First-principles data

C on O's site near the interface of amorphous Al2O3 on β-Ga2O3(-201), 0.8 Å into the β-Ga2O3 from interface 1 | HSE06 hybrid DFT (remark: one site in one model; a metastable level; this method missed its lab check) | Fermi-level position of the +1/0 charge-state crossover above the β-Ga2O3 VBM 1.82 eV
polar orthorhombic (Pca21) HfO2 with Y on 3.12% of the cation sites and V on 3.12% of the cation sites, stress-free, one quasi-random Hf30YVO64 cell | DFT (PBEsol) (remark: not checked against measurements) | one third of the trace of the optical dielectric tensor 5.27
elemental silicon, Na_i defect, net charge +1 e | r2SCAN + T-matrix (remark: not checked against measurements) | lowest phonon scattering resonance frequency (sharp or broad) from phase-shift analysis 7.2 THz
amorphous 3:2:1 indium-gallium-zinc oxide, O atom (bonded to 1 In and 2 Ga at 1.84 to 2.19 Å), pristine structure from quench run 6 | LAK on r2SCAN geometries (remark: such values missed their lab check; a learned potential made the glass) | C_Q(¹⁷O) 4.89 MHz